DFT results

anatase titanium(IV) oxide, iron dopant on a titanium site, charge +1, spin 3/2, about D2d symmetry, nucleus: Ti with 6 O at 1.91 to 2.01 Å, 3.8 Å from the atom with the most spin, mean of 4 alike
functional: DD-PBE0 on HSE06 geometries
remark: hardly checked against measurements for such a metal; a lower, rearranged state exists
isotropic ⁴⁷Ti hyperfine coupling a: -0.45 MHz
axial ⁴⁷Ti hyperfine coupling b (A∥ = a + 2b): -0.11 MHz